First-principles data

We ran rMS-RPBEl on La$_{3}$B$_{2}$C$_{2}$N$_{2}$ [C2/m] (+0.5% (100) biaxial strain) and found that its density of states within about 0.2 eV of the Fermi energy is 0.225 states/eV per atom.

When rutile vanadium dioxide [P4$_{2}$/mnm] is calculated with rMGGAC (remark: doubtful: the run may have ended in a false, metastable or unconverged electronic or spin state), the density of states within about 0.2 eV of the Fermi energy is 0.472 states/eV per atom.

We ran r²SCAN+SOC on Pd$_{7}$Pb [Fm$\bar{3}$m] and found that its density of states within about 0.2 eV of the Fermi energy is 1.144 states/eV per atom.

We ran BEEF-vdW on Ru$_{3}$Ni$_{2}$Cu [P4mm] and found that its density of states within about 0.2 eV of the Fermi energy is 1.327 states/eV per atom.

When CuBi [Pmma] (+2% (001) biaxial strain, out-of-plane dimension fixed) is calculated with r²SCAN+D3(BJ) (remark: doubtful), the density of states within about 0.2 eV of the Fermi energy is 0.323 states/eV per atom.

When La$_{4}$GeTeSe$_{2}$ [I4/mmm] is calculated with PBEsol, the density of states within about 0.2 eV of the Fermi energy is 0.435 states/eV per atom.

We ran PBEsol on Cd2Al3 [P-3m1] and found that its density of states within about 0.2 eV of the Fermi energy is 0.376 states/eV per atom.

When B20 CrGe [P213] (-1% biaxial strain in the (001) plane) is calculated with rSCAN, the density of states within about 0.2 eV of the Fermi energy is 0.572 states/eV per atom, the electron spin polarization in an energy window around E$_{F}$ is -24.94 % and the largest single-site spin moment (m$_{max}$) is 2.038 μB.

When TiWMn [I4mm] (+2% (110) biaxial strain, out-of-plane dimension fixed) is calculated with mBEEF (remark: doubtful: the differences between the cells may be largely numerical noise or rounding), the density of states within about 0.2 eV of the Fermi energy is 0.420 states/eV per atom and the average Fermi velocity is 5.334 10⁵ m/s.

We ran r²SCAN-L on BaPtCdGa2 [I-4m2] (-0.75% uniaxial strain along [110]) and found that its density of states within about 0.2 eV of the Fermi energy is 0.642 states/eV per atom.

When BaYZn2Ga2 [P-3m1] is calculated with PBEsol, the density of states within about 0.2 eV of the Fermi energy is 0.456 states/eV per atom.

We ran LDA on PtPd2Te3Se3 [R3] and found that its density of states within about 0.2 eV of the Fermi energy is 0.435 states/eV per atom.

We ran PBEsol on MoMnOsZn [F$\bar{4}$3m] and found that its density of states within about 0.2 eV of the Fermi energy is 0.719 states/eV per atom, its average Fermi velocity is 2.675 10⁵ m/s, its electron spin polarization in an energy window around E$_{F}$ is -70.66 % and its largest single-site spin moment (m$_{max}$) is 1.030 μB.

When ScP [P63/mmc] (started as wurtzite) is calculated with AM05, the density of states within about 0.2 eV of the Fermi energy is 0.073 states/eV per atom and the total energy with respect to the NiAs structure type is 143.4 meV/atom.

We ran AM05 on Np [P4/nmm] (+2% biaxial strain in the (001) plane) and found that its density of states within about 0.2 eV of the Fermi energy is 2.487 states/eV per atom and its average Fermi velocity is 1.876 10⁵ m/s.

When Pt$_{5}$Zn [P4/mmm] is calculated with HSEsol, the density of states within about 0.2 eV of the Fermi energy is 0.820 states/eV per atom, the elastic constant C$_{11}$ is 400.9 GPa, the elastic constant C$_{12}$ is 150.1 GPa, the elastic constant C$_{13}$ is 249.2 GPa, the elastic constant C$_{33}$ is 299.7 GPa and the elastic constant C$_{44}$ is 82.84 GPa.

We ran PBEsol on Pt$_{2}$B [Pnnm] and found that its density of states within about 0.2 eV of the Fermi energy is 0.253 states/eV per atom.

When CrIrTe [Cmcm] (at 6 gigapascals) is calculated with SCAN+rVV10, the density of states within about 0.2 eV of the Fermi energy is 0.357 states/eV per atom.

When TiNi$_{4}$Al$_{5}$ [P4/mmm] is calculated with optB88-vdW, the density of states within about 0.2 eV of the Fermi energy is 0.494 states/eV per atom.

When Al$_{3}$Se$_{2}$ [R$\bar{3}$m] is calculated with LDA, the density of states within about 0.2 eV of the Fermi energy is 0.322 states/eV per atom.

When MgLuNi$_{2}$P$_{2}$ [P$\bar{3}$m1] is calculated with OFR2, the density of states within about 0.2 eV of the Fermi energy is 0.410 states/eV per atom.

We ran optPBE-vdW on Ru$_{2}$Co$_{4}$Ni [R3m] and found that its density of states within about 0.2 eV of the Fermi energy is 1.415 states/eV per atom, its electron spin polarization in an energy window around E$_{F}$ is -25.23 % and its largest single-site spin moment (m$_{max}$) is 1.625 μB.

When MnNi$_{3}$Pt [I4mm] (same cell size and shape as MnNi$_{3}$Co) is calculated with HSEsol, the density of states within about 0.2 eV of the Fermi energy is 0.227 states/eV per atom, the electron spin polarization in an energy window around E$_{F}$ is -12.35 % and the largest single-site spin moment (m$_{max}$) is 3.780 μB.

We ran vdW-DF3-opt2 on Ag$_{7}$Cu [P4/mmm] and found that its density of states within about 0.2 eV of the Fermi energy is 0.277 states/eV per atom.

We ran mBEEF on TiMoPtSi$_{3}$ [Amm2] (+1.2% [001] uniaxial strain) and found that its density of states within about 0.2 eV of the Fermi energy is 0.521 states/eV per atom.

When Ca$_{2}$Ni$_{3}$CuSiGe [P3m1] is calculated with HSE06, the density of states within about 0.2 eV of the Fermi energy is 0.425 states/eV per atom.

We ran vdW-DF-cx on Mo2NiAs [P21/m] and found that its density of states within about 0.2 eV of the Fermi energy is 0.572 states/eV per atom.

When Ir$_{2}$Cu$_{2}$Al$_{3}$ [I4mm] (same cell size and shape as Co$_{2}$Cu$_{2}$Al$_{3}$) is calculated with r2SCAN, the density of states within about 0.2 eV of the Fermi energy is 0.194 states/eV per atom.

When titanium(III) oxychloride (TiOCl) [Pmmn] is calculated with LDA (remark: doubtful: the average over energy may be far from the value at the Fermi level itself, and can even change the other way), the density of states within about 0.2 eV of the Fermi energy is 0.520 states/eV per atom.

We ran MS1 on orthorhombic nickel monosilicide [Pnma] ([001], [010] shear strain component = +6.75%) and found that its density of states within about 0.2 eV of the Fermi energy is 0.294 states/eV per atom.

We ran HSE06 on Ru$_{2}$NiGeSi$_{2}$ [P4/mmm] and found that its density of states within about 0.2 eV of the Fermi energy is 0.265 states/eV per atom.

We ran MS-B86bl on SbGa$_{3}$N$_{2}$P$_{2}$ [P3m1] and found that its density of states within about 0.2 eV of the Fermi energy is 0.205 states/eV per atom.